Simulation summary

[HSE06+D3(BJ)] Ge3SeS5 (R3): E_f = -0.4 eV atom⁻¹
[r2SCAN+SOC] Cd3Zn2STe4 (Cm) (remark: doubtful: it includes the strain energy of another functional's geometry): E_f = -0.6 eV atom⁻¹
[r2SCAN+rVV10+SOC] TlInBi2S4 (R-3m), SL with (m, n) = (2, 2): E_f = -0.4 eV atom⁻¹
[MS1] ordered Sc0.5Al0.5N (C2/m): E_f = -1.5 eV atom⁻¹
[rev-vdW-DF2] ZrAuCuSn (F-43m) (remark: doubtful: it includes the strain energy of another functional's geometry): E_f = -0.2 eV atom⁻¹
[r²SCAN] ordered Sc0.4In0.6N (Imm2): E_f = -0.8 eV atom⁻¹
[LDA] AgMg2GaO4 (I-42m) (remark: doubtful: it includes the strain energy of another functional's geometry): E_f = -2.1 eV atom⁻¹
[r2SCAN+rVV10] ordered YSi0.75Ge0.25 (Cm) (remark: doubtful: it includes the strain energy of another functional's geometry): E_f = -1.0 eV atom⁻¹
[r²SCAN] Nb2NiPt3 (C2): E_f = -0.6 eV atom⁻¹
[LDA] Ta3VCr8 (P-4m2) (remark: doubtful: it includes the strain energy of another functional's geometry): E_f = 0.0 eV atom⁻¹
[HSE] Pt4Pd6LiCu (I4/mmm): E_f = -0.1 eV atom⁻¹
[r2SCAN+D3(BJ)] Ca2CdSeO6 (R-3) (remark: doubtful: it includes the strain energy of another functional's geometry): E_f = -2.0 eV atom⁻¹
[r²SCAN] GaInSb2Te6 (Imm2): E_f = -0.1 eV atom⁻¹
[HSE] HfCuRhIn (F-43m): E_f = -0.6 eV atom⁻¹
[rev-vdW-DF2] SnInPSe (P3m1): E_f = -0.2 eV atom⁻¹
[r²SCAN] ordered Al0.25In0.75N (P-43m): E_f = -0.4 eV atom⁻¹